Calculated properties

| formula | space group | system | functional | result |
|---|---|---|---|---|
| ordered GeS0.25Se1.75 | C2, monoclinic | - | r2SCAN+D3(BJ) | theoretical smallest direct gap 2.324 eV |
| Co4GeTi | P-6m2, hexagonal | pressure: 10 GPa | r²SCAN | mean density of states in a window of roughly ±0.2 eV centred on E_F 0.844 states/eV per atom |